Simulation summary

Zr3InN2 [P63/mmc, hexagonal], P_N defect, 1/12 substitution by LDA (remark: doubtful: it includes the strain energy of another functional's geometry) → ΔE_sub 2.75 eV
CaCu3Si2Ge2O12 [C2/m] by B3LYP → bulk modulus K 238 GPa